DFT results

Calculations on HfO2 in the tetragonal P42/nmc phase with 9.38% titanium substitution on the cation sublattice (stress-free, one quasi-random Hf29Ti3O64 cell) with r²SCAN (remark: not checked against measurements; the tetragonal cell is distorted, and is tetragonal only on average; the cell is held, and may deform if free) yield a mean optical permittivity of 4.82. With r2SCAN+rVV10, we obtain for the band of the O-H stretch of OH bonded to Si (one mode per cell) at the reacting site after the step O-H* + O-SiMe2(NMe2)* → (O)2SiMe2* + HNMe2 (earlier: SiMe2(NMe2)2 binds at O-H and loses NMe2 as HNMe2) on amorphous SiO2 with 4.1 OH/nm² (1.5 nm² cell) (remark: not checked against measurements; one small patch, and a learned potential made the glass; the product may have lower forms) an infrared intensity (per cell, field normal to the surface) of 42 km/mol. With r²SCAN, we obtain for O bound to the Rh vacancy in rhodium aluminide [Pm-3m] (O next to 4 Al and 1 Rh) a vibrational energy ħω of O in the fixed host (lowest of three modes) of 37 meV, a vibrational energy ħω of O in the fixed host (middle of three modes) of 37 meV and a vibrational energy ħω of O in the fixed host (highest of three modes) of 55 meV. With RPBE on r2SCAN geometries, we obtain for Ta vacancy (V_Ta) in amorphous Ru50Ta50 (mean over sites) (remark: not checked against measurements; a learned potential made the glass; only 2 sites gave a value; sites were chosen for an easy hop of the host's atom) a barrier for a neighbouring Ta atom to hop in of 0.78 eV. With r2SCAN+rVV10//rev-vdW-DF2, we obtain for the surface reaction hfac(ads) → CF3C(O)CC(CF3)O(ads) + H(ads) on Rh(211) (hfac: hexafluoroacetylacetonate) (remark: not checked against measurements; the slab's lower magnetic state isn't used) a reaction energy (each species adsorbed separately) of 0.21 eV. With B2GP-PLYP-D3(BJ)//ωB97X-D3(BJ), we obtain for the gas-phase ion-pair formation e⁻ + Ta(NtBu)F3 → TaF3⁻ + NtBu⁺ (rearranged) + e⁻ (remark: not checked against measurements) a thermochemical threshold energy at 0 K of 11.43 eV. With RPBE on rescaled r2SCAN geometries, we obtain for an unsupported (11-20) film with a thickness of 0.27 nm, made of elemental ruthenium [P6_3/mmc] (2 atomic layers, 300 K, current along [1-100]) (remark: not checked against measurements; functionals differ widely on its moments) a ballistic conductance per width (Fermi level shifted by -0.2 eV) of 4.80 G₀/nm, a ballistic conductance per width (Fermi level shifted by -0.1 eV) of 4.79 G₀/nm, a ballistic conductance per width (Fermi level shifted by +0.1 eV) of 3.56 G₀/nm and a ballistic conductance per width (Fermi level shifted by +0.2 eV) of 3.34 G₀/nm. Calculations on HF-promoted aqueous Si–Br hydrolysis in Si(SiH3)3–Br (a model cluster for Si after halogen etching) (3 further explicit waters, etchant at 1 mol/L, associative path) with LC-ωPBE-D3(BJ)/SMD//B3LYP-D4 (remark: this method missed its lab check; in ωB97M-V/SMD it lies below a neighboring minimum, so is no barrier from that side) yield a Gibbs energy of the second transition state relative to the separated reactants (Si-Br breaks and 2 H transfers, 25 °C) of 23.8 kJ/mol. Calculations on a vanadium atom occupying a Co lattice site in CaF2-type cobalt disilicide with GGA-PBEsol (remark: not checked against measurements) yield a relaxation volume of 6.9 Å³, a slope of the formation energy with tensile biaxial strain in the (001) plane (minimum over orientations) of -267 meV/%, a slope of the formation energy with tensile biaxial strain in the (001) plane (maximum over orientations) of 36 meV/%, a slope of the formation energy with tensile strain under uniaxial stress along [100] (minimum over orientations) of -83 meV/% and a slope of the formation energy with tensile strain under uniaxial stress along [100] (maximum over orientations) of 105 meV/%. Calculations on interstitially incorporated Ga in amorphous WN (relaxed from the largest voids, mean over sites) with r²SCAN (remark: a learned potential made the glass) yield a Bader charge of Ga (at rest) of 0.92 e, a Bader volume of Ga (at rest) of 11.4 Å³, a magnetic moment of Ga (at rest) of 0.0 μB and a distance from Ga to its nearest atom (at rest) of 2.01 Å. With r2SCAN+rVV10, we obtain for the reaction Ti-O + H2O → Ti-OH + H-O of one molecule with one Ti-O bond in amorphous TiO2 (at one 1.92 Å bond picked for a low transition state, with the attacked Ti bonded to 5 O, and the leaving O to 3 Ti at angles of 105° and 114° to the bond, with the molecule beside it, before it reacts) (remark: a learned potential made the glass; other bonds change too) a Bader charge of the attacked Ti of 2.31 e, a Bader charge of the leaving O of -1.18 e, a Bader charge of the molecule's O of -1.30 e and a Bader charge of the transferred H of 0.67 e. Calculations on the Ta_Al defect in w-aluminium nitride (charge +2, no free-carrier scattering, 1e20 defects/cm³, averaged over directions) with PBEsol (partly with r2SCAN force constants) + T-matrix and Boltzmann transport (remark: the same calculation in r2SCAN missed its lab check on dopants that give free carriers; the defect's scattering is probably a little low) yield a lattice thermal conductivity at 300 K (with only the defect's force-constant change) of 214 W/(m K). With rev-vdW-DF2//r2SCAN+rVV10, we obtain for an inhibitor layer of pinacolborane (bound by HBpin + H* → BC6H12O2* + H2) on amorphous HfO2 with 6.7 OH/nm² (1.19 nm² cell) (remark: r2SCAN+rVV10 missed its lab check on layers' densities and losses; one patch of a glass that a learned potential made; sensitive to the site; the full layer is bonded otherwise than a lone molecule) a reaction energy per added molecule (from 2.5 to 3.3 per nm²) of -0.84 eV and a reaction energy per added molecule (from 3.3 to 4.2 per nm²) of 1.34 eV. Calculations on Si2H6 adsorbed on (2×1)-reconstructed Si0.5Ge0.5(100) with each dimer atom capped by one H (1.22 nm² cell) with transition-state theory on rev-vdW-DF2//r2SCAN+rVV10 (remark: not checked against measurements; one random arrangement of the alloy) yield a log10 of the rate constant of molecular desorption in s⁻¹ (150 °C) of 12.7. Calculations on gaseous Ru(acac)2⁻ (doublet, anion of: bis(acetylacetonato)ruthenium) with ωB97X-D3(BJ) yield a zero-point energy of 6.151 eV. With scalar-relativistic Hartree-Fock, we obtain for an isolated pair of neutral Te and Ir atoms (lowest electronic state found, relative to the separate atoms) (remark: not checked against measurements; lacks spin-orbit coupling, which matters here) an interaction energy (2 Å apart) of 2.180 eV and an interaction energy (2.2 Å apart) of -0.119 eV. Calculations on an O atom (bonded to 2 Ga and 1 Zn; 3.72 Å from the defect) at an O vacancy (charge +2; the missing O was bonded to 1 In and 2 Ga; nearest metals Ga at 2.2 Å, In at 2.6 Å, Ga at 3.0 Å, Zn at 3.4 Å and In at 3.5 Å) in a-In–Ga–Zn–O with cation ratio In:Ga:Zn = 1:3:2 with r²SCAN (remark: such values missed their lab check; a learned potential made the glass; includes a lasting rearrangement of the glass) yield a quadrupole coupling C_Q of ¹⁷O of 5.11 MHz and a field-gradient asymmetry η of 0.29. With rev-vdW-DF2, we obtain for substitutional Ta at a top-layer Al site of the Al-terminated Al3Ti(110) surface (remark: this method missed its lab check on pure metals) a substitution energy (Ta taken from solid Ta, Al returned to solid Al) of 2.11 eV and a segregation energy (from the like site 5.4 Å deep, negative if this site is favored) of 0.82 eV. With PBEsol ΔSCF on r2SCAN+rVV10 geometries, we obtain for a Mo atom (in Cl2MoO; bonded to O and 2 Cl, and to 2 N of the surface) of reacted MoO2Cl2 (split into Cl2MoO (on N) and O (on Si)) on Si(100)-(2×1), with one NH2 and one H on each dimer, and every NH2 on the same side of the row (coverage 0.85 per nm²) (remark: its lab check passed, but had no case like this; its calibration, in a metal, may not carry over; other products may be lower; less sure, as electrons probably drifted into a level that the hole pulls down; less sure for a transition metal in a compound) a core-level Mo 3d5/2 binding energy (from the vacuum level of the adsorbate-free surface, calibrated to one measured line) of 233.58 eV. Calculations on an O atom (bonded to 3 Ga; 3.73 Å from the defect) at interstitial H (charge -1; as H on metal; nearest metals Ga at 1.6 Å, Ga at 1.9 Å, Ga at 2.8 Å, Ga at 2.9 Å and Ga at 2.9 Å) in am-Ga2O3 with r²SCAN (remark: such values missed their lab check; a learned potential made the glass; usually not the lowest form at this charge) yield a quadrupole coupling C_Q of ¹⁷O of 5.42 MHz and a field-gradient asymmetry η of 0.13. With transition-state theory on r2SCAN+rVV10, we obtain for the reaction MoO2Cl2 → MoO2Cl* + Cl* at a full inhibitor layer of 3-hexyne (bound by hexyne → C6H9* + ½ H2; 3.3 per nm²), less one molecule per cell, on clean Mo(110) (1.54 nm² cell, gas at 10 Pa) (remark: not checked against measurements; an unconfirmed saddle; other bonds change too; the product can fall back, so it assumes a further step that takes 1 s; with estimated vibrations) a log10 of the net rate per site in s⁻¹, ignoring competing reactions (250 °C) of 1.2, a log10 of the net rate per site in s⁻¹, ignoring competing reactions (400 °C) of 0.9 and a log10 of the net rate per site in s⁻¹, ignoring competing reactions (550 °C) of 0.8. Calculations on an isolated slab with 12 metal-atom layers built from bulk ferroelectric Pca21 Hf0.5Zr0.5O2 in the (101) orientation (polar axis c, Hf and Zr in alternate planes, with 1 × (F⁻ added on the positive face and O replaced by F on the negative face) per 37 Å² cell) with r2SCAN+rVV10 (remark: not checked against measurements) yield a mean bond length of F bound to 2 cations (at the polarization's positive face) of 2.25 Å, a mean Bader charge of F bound to 2 cations (at the polarization's positive face) of -0.77 e, a mean bond length of O bound to 2 cations (at the polarization's positive face) of 2.02 Å, a mean Bader charge of O bound to 2 cations (at the polarization's positive face) of -1.26 e, a mean bond length of O bound to 3 cations (at the polarization's positive face) of 2.16 Å and a mean Bader charge of O bound to 3 cations (at the polarization's positive face) of -1.32 e. Calculations on Co interstitial migration in elemental tantalum [P4_2/mnm] with optB86b-vdW on r2SCAN geometries (remark: the same calculation in r2SCAN missed its lab check) yield an energy of the highest saddle above the substitutional guest of 2.65 eV. Calculations on a gain peak (mostly the O-H stretch of weakly hydrogen-bonded OH bonded to Hf and three Mg) in the infrared difference spectrum (after less before, reacting groups only, field normal to the surface, 20 cm-1 line width) of the step O-H* + HfCl4 → O-HfCl3* + HCl on hydroxylated MgO(111), with 13.1 bridging OH per nm² (0.9 nm² cell) with r2SCAN+rVV10 (remark: such values missed their lab check in r2SCAN+rVV10; the product may have lower forms) yield a harmonic wavenumber of 3682 cm-1.